DFT results

RhAu3Cd4 (space group P4/mmm); a sum over the Fermi surface (r²SCAN on LDA's structure, without spin-orbit coupling); mean intraband plasma frequency: 6.26 eV; minimum plasma frequency over all directions: 4.79 eV; ħω_p (largest principal component): 6.88 eV; r.m.s. velocity on the Fermi surface: 9.45 10⁵ m/s; product of bulk resistivity and electron mean free path: 12.9 10⁻¹⁶ Ω m²; best-axis ρλ product: 10.7 10⁻¹⁶ Ω m²
hexagonal Zr$_2$PCl$_2$ (space group P6$_3$/mmc); r²SCAN+rVV10, from the Fermi surface; mean intraband plasma frequency: 2.79 eV
rhombohedral La$_8$Pt$_3$Au$_3$ (space group R32); r²SCAN, from the Fermi surface; mean intraband plasma frequency: 1.89 eV
CaPd2As2 (space group I4/mmm); r²SCAN, from the Fermi surface; mean intraband plasma frequency: 4.98 eV